freestanding (100)-oriented Hf0.5Zr0.5O2 thin film 6 cation layers thick, cut from the ferroelectric orthorhombic Pca2_1 phase, polar axis along c, alternating Hf and Zr planes, clean surfaces by r2SCAN+rVV10 (remark: not checked against measurements) => effective coordination number in cation layer 1 (counted from the polarization's positive face) 4.8, effective coordination number in cation layer 2 (counted from the polarization's positive face) 6.1, effective coordination number in cation layer 3 (counted from the polarization's positive face) 6.5, effective coordination number in cation layer 4 (counted from the polarization's positive face) 6.5, effective coordination number in cation layer 5 (counted from the polarization's positive face) 6.1, effective coordination number in cation layer 6 (counted from the polarization's positive face) 4.8
(0001) slab in vacuum with 3 cation layers cleaved from bulk wurtzite GaN (space group P6_3mc), 2×2 supercell, 3 OH⁻ adsorbed on the positive surface and as many H⁺ on the negative surface per 35 Å² cell by r2SCAN+rVV10 (remark: not checked against measurements) => effective coordination number in cation layer 1 (counted from the polarization's positive face) 3.9, effective coordination number in cation layer 2 (counted from the polarization's positive face) 4.0, effective coordination number in cation layer 3 (counted from the polarization's positive face) 4.0
freestanding rutile-type SnO2 (P42/mnm) nanosheet with (110) faces and a thickness of 8 cation layers, unpassivated by r2SCAN+rVV10 (remark: not checked against measurements) => effective coordination number in cation layer 1 (counted from the surface, mean of both faces) 5.3, effective coordination number in cation layer 2 (counted from the surface, mean of both faces) 6.0, effective coordination number in cation layer 3 (counted from the surface, mean of both faces) 6.0, effective coordination number in cation layer 4 (counted from the surface, mean of both faces) 6.0
unsupported (011) nanosheet comprising 5 cationic layers of antipolar Pbca-HfO2, 10.0 x 5.2 x 5.0 Å reference cell for hkl, uncovered surfaces by r2SCAN+rVV10 (remark: not checked against measurements; it may have no barrier to the lower form; only metastable) => effective coordination number in cation layer 1 (counted from the surface, mean of both faces) 4.9, effective coordination number in cation layer 2 (counted from the surface, mean of both faces) 6.3, effective coordination number in cation layer 3 (counted from the surface, mean of both faces) 7.1
free-standing (-101) slab of monoclinic (P21/c) ZrO2 with 4 cation layers, unpassivated by r2SCAN+rVV10 (remark: not checked against measurements; the film left that phase as it relaxed, and what it became depends on the search) => effective coordination number in cation layer 1 (counted from the surface, mean of both faces) 5.0, effective coordination number in cation layer 2 (counted from the surface, mean of both faces) 7.2
free-standing brookite TiO2 nanosheet with (100) faces and 6 cation layers, HF adsorbed on both surfaces at 3 per 28 Å² each, indexed to lattice parameters 9.2, 5.4 and 5.1 Å by r2SCAN+rVV10 (remark: not checked against measurements) => effective coordination number in cation layer 1 (counted from the surface, mean of both faces) 5.6, effective coordination number in cation layer 2 (counted from the surface, mean of both faces) 5.8, effective coordination number in cation layer 3 (counted from the surface, mean of both faces) 5.8
free-standing α-Al2O3(10-10) thin film (corundum, R-3c, 9 cation layers), 4.8 x 4.8 x 13.0 Å reference cell for hkl, uncovered surfaces by r2SCAN+rVV10 (remark: not checked against measurements) => effective coordination number in cation layer 1 (counted from the surface, mean of both faces) 3.8, effective coordination number in cation layer 2 (counted from the surface, mean of both faces) 5.0, effective coordination number in cation layer 3 (counted from the surface, mean of both faces) 5.5, effective coordination number in cation layer 4 (counted from the surface, mean of both faces) 5.7, effective coordination number in cation layer 5 (counted from the surface, mean of both faces) 5.9
5-cation-layer CeO2(111) slab (fluorite, Fm-3m) in vacuum, H2O coverage of 7 per 51 Å² on each side by r2SCAN+rVV10 (remark: not checked against measurements) => effective coordination number in cation layer 1 (counted from the surface, mean of both faces) 7.3, effective coordination number in cation layer 2 (counted from the surface, mean of both faces) 8.0, effective coordination number in cation layer 3 (counted from the surface, mean of both faces) 8.0
free-standing (01-11) film of 6 cation layers cut from hexagonal (P-3m1) La2O3, 3.9 × 3.9 × 6.1 Å cell setting, bare surfaces, lateral lattice parameters relaxed, areas from the unrelaxed slab by r2SCAN+rVV10 (remark: not checked against measurements) => effective coordination number in cation layer 1 (counted from the surface, mean of both faces) 5.1, effective coordination number in cation layer 2 (counted from the surface, mean of both faces) 6.0, effective coordination number in cation layer 3 (counted from the surface, mean of both faces) 5.9